DFT results

Within rVV10, Bi_{Te} in MoS3TeW (R3m) (1 in 4) (remark: doubtful: the moment doesn't fit the electron count, so bands are partly filled on this k-mesh) is found to have a total magnetization of the cell of 0.623 μB and a largest atomic spin magnetic moment of 0.092 μB.